When the reaction O-VO(OiPr)2* + H2O → O-VO(OH)(OiPr)* + iPrOH (co-reactant's ligand exchange; following O-H* + VO(OiPr)3 → O-VO(OiPr)2* + iPrOH; the grafted V is bonded to one O of the surface) on α-cristobalite SiO<sub>2</sub>(101) surface with a single-silanol density of 4.9 nm⁻² (1.63 nm² cell) is calculated with transition-state theory on RPBE//r2SCAN+rVV10 (remark: r2SCAN+rVV10 missed its lab check on barriers; the reference surface relaxed to a lower form), the log10 k (s⁻¹) for barrier crossing from the adsorbed state, 300 °C is 2.3 and the log10 k (s⁻¹) for barrier crossing from the adsorbed state, 400 °C is 3.6.